Calculated properties

CoSi₂ (space group #225), vacancy-mediated gallium diffusion, Si-site substitutional–vacancy pair, vacancy also on the Si site; optB86b-vdW on r2SCAN geometries (remark: not checked against measurements; a structure wasn't relaxed in its final electronic state; a saddle isn't fully relaxed; an upper bound; activation energies built on it missed their lab check); Em (3D): 1.56 eV; maximum saddle-point energy of the dopant-moving jumps, with the lowest dopant–vacancy pair as zero: 0.97 eV
TiSi₂ (space group #70), interstitial vanadium diffusion, a is the shortest and c the longest lattice vector; optB86b-vdW on r2SCAN geometries (remark: not checked against measurements); Em (3D): 0.63 eV; highest saddle-point energy along the V diffusion path relative to bulk V: 3.13 eV